According to PBE, TaY2SbO8 in Cm, #8 has a ΔHf of -2.72 eV atom⁻¹. At the WC level, ThCr2Si2-type LaCo2Si2 in I4/mmm (remark: doubtful: it includes the strain energy of another functional's geometry) shows a ΔHf of -0.74 eV atom⁻¹. At the LDA level, Al4NiPt2Co in Pm, #6 (remark: doubtful: it includes the strain energy of another functional's geometry) shows a ΔHf of -0.78 eV atom⁻¹. At the SevenNet-0 (machine-learned potential) level, InB5P6 in Amm2, #38 (remark: doubtful: it includes the strain energy of another functional's geometry) shows a ΔHf of 0.29 eV atom⁻¹. According to LDA, Sn2Zn2S3Se in Pm, #6 (remark: doubtful: it includes the strain energy of another functional's geometry) has a ΔHf of -0.50 eV atom⁻¹. At the SevenNet-l3i5 (machine-learned potential) level, YCd4SbO4 in P4/mmm shows a ΔHf of -1.23 eV atom⁻¹. At the PET-OMAD-S (machine-learned potential) level, Al7Rh3MoW in P312, #149 shows a ΔHf of -0.37 eV atom⁻¹. At the PET-OMAD-S (machine-learned potential) level, In3Ga2BN6 in Amm2, #38 shows a ΔHf of 0.29 eV atom⁻¹. According to PET-OMat-S (machine-learned potential), AgPdAu2 in F-43m, #216 has a ΔHf of -0.08 eV atom⁻¹. At the SevenNet-0 (machine-learned potential) level, Mg2Li2NP in R3m, #160 shows a ΔHf of -0.61 eV atom⁻¹. According to MS2, GaPt2Sb in Pmn21, #31 (remark: doubtful: it includes the strain energy of another functional's geometry) has a ΔHf of -0.55 eV atom⁻¹. According to LDA, AlInO3 in R3m, #160 has a ΔHf of -2.78 eV atom⁻¹.